| Crystal | Theory | Remark | Result |
|---|---|---|---|
| 1L-MgPSe3/1L-ZrNI | r2SCAN+rVV10 with HSE06 band edges | - | conduction-band offset (MgPSe3 minus ZrNI) 0.663 eV |
| Sn(100)/Sb2Te3(0001) | r2SCAN+rVV10 | this method failed a lab check: work of separation | W_sep 0.430 J/m² |
| 1L-BiTeBr/1L-PtSSe | r2SCAN+rVV10 | - | Eb 11.6 meV/Å^2; d_interlayer 3.46 Å; interfacial dipole 0.00464 eV |
| I4/mcm Mo5Si3(110) on I-42d CuInSe2(110) | r2SCAN+rVV10 | - | d_min (film–substrate) 2.29 Å; interfacial dipole 0.186 eV |
| 1L-HfSe2 on a ZrN(100) electrode | r2SCAN+rVV10 with HSE06 band edges | this method failed a lab check: a barrier's change between two contacts, against spectra | Schottky barrier Φn 0.135 eV; Schottky barrier Φp 1.00 eV |
| I4/mmm TaNi2(001) on R-3m BaNiF6(10-10) | r2SCAN+rVV10 | this method failed a lab check: work of separation | W_sep 1.96 J/m² |
| GaSb(110)/BaZrO3(110) | r2SCAN+rVV10 | - | W_sep 1.18 J/m²; d_min (film–substrate) 1.93 Å; interfacial dipole 1.61 eV |
| VH2(110)/SmRh(110) | r2SCAN+rVV10 | - | W_sep 2.30 J/m²; d_min (film–substrate) 1.77 Å; Φ(VH2) − Φ(SmRh) 0.402 eV |
| P63/mmc MoSe2(0001) on Cmc21 BaMgF4(010) | r2SCAN+rVV10 with HSE06 band edges | - | valence-band offset (MoSe2 minus BaMgF4) 4.90 eV; conduction-band offset (MoSe2 minus BaMgF4) -3.17 eV |
| Pm-3m TmTl(111) on Pnnm InS(010) | r2SCAN+rVV10 with HSE06 band edges | this method failed a lab check: a barrier's change between two metals on one substrate; 4f levels left out | Schottky barrier Φn 1.26 eV; Schottky barrier Φp 0.632 eV |
| Ge3N4(10-10)/GaAs(110) | r2SCAN+rVV10 | - | W_sep 1.68 J/m²; d_min (film–substrate) 1.86 Å; interfacial dipole 0.290 eV |
| Pmc21 AlInN2(110) [wurtzite (10-10)] on P63mc CdS(10-10) | r2SCAN+rVV10 with HSE06 band edges | - | valence-band offset (AlInN2 minus CdS) -0.351 eV; conduction-band offset (AlInN2 minus CdS) -0.0272 eV |
| Co2MnAl(110)/α-W(110) | r2SCAN+rVV10 | - | W_sep 5.49 J/m²; d_min (film–substrate) 2.48 Å; Φ(Co2MnAl) − Φ(W) -0.00183 eV |
| Zr(0001)/Cu2SiSe3(010) | r2SCAN+rVV10 with HSE06 band edges | this method failed a lab check: a barrier's change between two metals on one substrate | Schottky barrier Φn 0.725 eV; Schottky barrier Φp 0.689 eV |
| Al0.7La0.3O1.5/GaN insulator-semiconductor interface | r2SCAN with hybrid band edges | a learned potential made the glass; this method failed a lab check: barrier for electrons | conduction-band offset (Al0.7La0.3O1.5 minus GaN) 2.44 eV |
| ZrO2 with a Bi3Ta overlayer | r2SCAN with HSE06 band edges | a learned potential made the glass; doubtful | Schottky barrier Φp 3.75 eV |